DFT results

| formula | space group | case | functional | remark | result |
|---|---|---|---|---|---|
| Mg₂ZnSe₂S | Cmc2₁, #36 | fluorine atom occupying a selenium lattice site | r2SCAN with HSE06 band edges | - | unpaired electrons (charge +1) 0.00; unpaired electrons (charge 0) 1; unpaired electrons (charge -1) 0.00 |
| Cu2CdGeSe4 | Pmn21 | Ge vacancy | r2SCAN with HSE06 band edges | further charges may be stable | unpaired electrons (charge +2) 0.00; unpaired electrons (charge +1) 1; unpaired electrons (charge -1) 1; unpaired electrons (charge -2) 0.00 |
| Tl₂HfSe₃ | P2₁/m, #11 | niobium atom occupying a hafnium lattice site | r2SCAN+rVV10 with HSE06 band edges | - | unpaired electrons (charge +1) 0.00; unpaired electrons (charge 0) 1; unpaired electrons (charge -1) 2; unpaired electrons (charge -2) 3 |
| scheelite-type CaMoO₄ | - | calcium antisite on the molybdenum site | r2SCAN with HSE06 band edges | - | unpaired electrons (charge +3) 1; unpaired electrons (charge +2) 2; unpaired electrons (charge +1) 1; unpaired electrons (charge 0) 0.00; unpaired electrons (charge -1) 1; unpaired electrons (charge -2) 0.00 |
| ordered AgIn₀.₅Ga₀.₅Se₂ | I-4, #82 | missing selenium atom | r2SCAN+rVV10 with HSE06 band edges | further charges may be stable | unpaired electrons (charge +2) 0.00; unpaired electrons (charge 0) 0.00; unpaired electrons (charge -1) 1 |
| ordered Cd₀.₂Zn₀.₈Se | R3m, #160 | missing zinc atom, Wyckoff position 3a (0, 0, 0.4) | r2SCAN with HSE06 band edges | further charges may be stable | unpaired electrons (charge -1) 1; unpaired electrons (charge -2) 0.00 |
| MgCd₂Te₃ | Cc, #9 | indium atom occupying a cadmium lattice site, Wyckoff position 4a (0.0, 0.25, 0.5) | r2SCAN+rVV10 with HSE06 band edges | - | unpaired electrons (charge +1) 0.00; unpaired electrons (charge 0) 1; unpaired electrons (charge -1) 0.00 |
| Mg2GeS4 | Pnma | Al on Mg's site, site 4a at 0 0 0 | r2SCAN with HSE06 band edges | - | unpaired electrons (charge +1) 0.00; unpaired electrons (charge 0) 1; unpaired electrons (charge -1) 0.00 |
| BaGeTeO6 | P312 | Te vacancy | r2SCAN with HSE06 band edges | - | unpaired electrons (charge +3) 1; unpaired electrons (charge +2) 0.00; unpaired electrons (charge +1) 1; unpaired electrons (charge 0) 0.00; unpaired electrons (charge -1) 1; unpaired electrons (charge -2) 0.00 |
| BaGa(BO₃)F₂ | P6₃/m, #176 | beryllium atom occupying a boron lattice site | r2SCAN with HSE06 band edges | - | unpaired electrons (charge +1) 2; unpaired electrons (charge 0) 1; unpaired electrons (charge -1) 0.00 |
| CH10AlFN2O6P2 | Cmcm | H vacancy, site 8f at 0 0.52 0.63 | r2SCAN+rVV10 with HSE06 band edges | - | unpaired electrons (charge +1) 0.00; unpaired electrons (charge 0) 1; unpaired electrons (charge -1) 0.00 |
| orthorhombic ZnSiN2 | Pna21 | Al on Si's site | r2SCAN with HSE06 band edges | further charges may be stable | unpaired electrons (charge 0) 1; unpaired electrons (charge -1) 0.00 |
| In2TeO6 | P321 | interstitial O | r2SCAN with HSE06 band edges | - | unpaired electrons (charge +2) 0.00; unpaired electrons (charge +1) 1; unpaired electrons (charge 0) 0.00; unpaired electrons (charge -2) 0.00 |
| Ba₃Sn₂O₇ | I4/mmm, #139 | missing tin atom | r2SCAN with HSE06 band edges | - | unpaired electrons (charge -4) 0.00 |
| Ba3SrZn2W2O12 | R3m | F on O's site, site 9b at 0.17 0.83 0.58 | r2SCAN with HSE06 band edges | further charges may be stable | unpaired electrons (charge +1) 0.00; unpaired electrons (charge 0) 1 |
| berlinite (AlPO₄) | - | titanium atom occupying an aluminum lattice site | r2SCAN with HSE06 band edges | - | unpaired electrons (charge +1) 0.00; unpaired electrons (charge 0) 1; unpaired electrons (charge -1) 0.00; unpaired electrons (charge -2) 1 |
| SiSe₂ | P2₁/c, #14 | silicon antisite on the selenium site, 4e site (0.16, 0.03, 0.2) | r2SCAN+rVV10 with HSE06 band edges | - | unpaired electrons (charge +1) 1; unpaired electrons (charge 0) 0.00; unpaired electrons (charge -1) 1; unpaired electrons (charge -2) 0.00 |
| Ba₂BiInS₅ | Cmc2₁, #36 | tin atom occupying an indium lattice site | r2SCAN+rVV10 with HSE06 band edges | - | unpaired electrons (charge +1) 0.00; unpaired electrons (charge 0) 1; unpaired electrons (charge -1) 0.00 |
| ordered GaAs₀.₈₇₅P₀.₁₂₅ | F-43m, #216 | oxygen atom occupying a phosphorus lattice site | r2SCAN with HSE06 band edges | - | unpaired electrons (charge +1) 0.00; unpaired electrons (charge 0) 1; unpaired electrons (charge -1) 0.00 |
| SrCa5S6 | C2/m | S vacancy, site 8j at 0.24 0.33 0.75 | r2SCAN with HSE06 band edges | further charges may be stable | unpaired electrons (charge +2) 0.00; unpaired electrons (charge +1) 1; unpaired electrons (charge 0) 0.00 |
| Ba₃Ca₂Si₂N₆ | C2/c, #15 | calcium antisite on the barium site, 4e site (0, 0.1, 0.25) | r2SCAN with HSE06 band edges | - | unpaired electrons (charge +1) 1; unpaired electrons (charge 0) 0.00 |
| trirutile-type Li₂GeF₆ | - | antimony atom occupying a germanium lattice site | r2SCAN with HSE06 band edges | - | unpaired electrons (charge +1) 0.00; unpaired electrons (charge 0) 1; unpaired electrons (charge -1) 0.00 |
| SrCa(CO3)2 | Pmc21 | F on O's site, site 2b at 0.5 0.15 0.88 | r2SCAN with HSE06 band edges | - | unpaired electrons (charge +1) 0.00; unpaired electrons (charge 0) 1; unpaired electrons (charge -1) 0.00 |
| perovskite CaZrS3 | Pnma | Nb on Zr's site | r2SCAN with HSE06 band edges | further charges may be stable | unpaired electrons (charge +1) 0.00; unpaired electrons (charge 0) 1; unpaired electrons (charge -1) 2; unpaired electrons (charge -2) 3 |